First-principles data

Crystal; Space group; Case; Functional; E_sol(Cu) [eV]; Enthalpy of dissolution per Cu atom at saturation [eV]; Change in supercell volume due to one Cu atom [Å^3]; Heat of solution at saturation minus that from the element [eV]
tetragonal TiScCN; #123; Cu at infinite dilution; r2SCAN meta-GGA; 1.88; 2.12; 11.6; 0.24
tetragonal BeW2; #140; Cu at infinite dilution; r2SCAN meta-GGA; 1.18; 1.18; 4.0; 0.00
orthorhombic Os3Ru; #59; Cu at infinite dilution; r2SCAN meta-GGA; 1.28; 1.28; -1.4; 0.00
rhombohedral V3C2; #167; Cu at infinite dilution; r2SCAN meta-GGA; 2.61; 2.61; 0.5; 0.00
orthorhombic Ti2HfN2; #71; Cu at infinite dilution; r2SCAN meta-GGA; 2.62; 2.71; 0.4; 0.09
tetragonal ThB2C2; #127; Cu at infinite dilution; r2SCAN meta-GGA; 2.19; 2.19; 9.5; 0.00
monoclinic Ti4MgC3N2; #12; Cu at infinite dilution; r2SCAN meta-GGA; 2.77; 2.88; 9.9; 0.11
hexagonal Re4WC3; #187; Cu at infinite dilution; DFT (PBEsol); 2.79; 2.79; -1.1; 0.00
orthorhombic CrWNb3SiB2; #42; Cu at infinite dilution; DFT-LDA; 1.03; 1.12; -0.3; 0.09
tetragonal Fe3MnN4; #115; Cu at infinite dilution; r2SCAN meta-GGA; 1.52; 1.52; -2.6; 0.00
TaMo4; I4/m; dilute Cu solute; r2SCAN meta-GGA; 1.50; 1.50; -5.0; 0.00
orthorhombic MoTaTiC3; #63; Cu at infinite dilution; r2SCAN meta-GGA; 3.21; 3.21; 0.0; 0.00
monoclinic NbTaTi2HfC5; #8; Cu at infinite dilution; r2SCAN meta-GGA; 2.88; 2.88; 8.6; 0.00
tetragonal Zr4BN; #115; Cu at infinite dilution; r2SCAN meta-GGA; 1.31; 1.90; 2.4; 0.60
cubic HfCo2Ge; #225; Cu at infinite dilution; r2SCAN meta-GGA; 0.65; 0.65; -3.0; 0.00
Ti9N7; C2/m; dilute Cu solute; r2SCAN meta-GGA; 2.87; 2.90; -0.6; 0.02
orthorhombic Co2ReWB2; #31; Cu at infinite dilution; r2SCAN meta-GGA; 1.13; 1.13; 1.5; 0.00
orthorhombic Ta2BC; #63; Cu at infinite dilution; r2SCAN meta-GGA; 1.59; 1.59; 6.7; 0.00
tetragonal Ir2Co8Mn5Si5; #87; Cu at infinite dilution; r2SCAN meta-GGA; 0.96; 0.96; 0.1; 0.00
hexagonal TaC (tantalum monocarbide); #194; Cu at infinite dilution; r2SCAN meta-GGA; 2.30; 2.30; -0.5; 0.00
trigonal Ti2MgCN2; #164; Cu at infinite dilution; r2SCAN meta-GGA; 2.75; 2.86; 9.5; 0.11
trigonal W2TaHf2C5; #156; Cu at infinite dilution; r2SCAN meta-GGA; 2.26; 2.26; -0.8; 0.00
B2 CoFe; -; Cu at infinite dilution; r2SCAN meta-GGA; 0.40; 0.40; -1.5; 0.00
tetragonal Ir4Ni; #87; Cu at infinite dilution; r2SCAN meta-GGA; 0.24; 0.24; 0.8; 0.00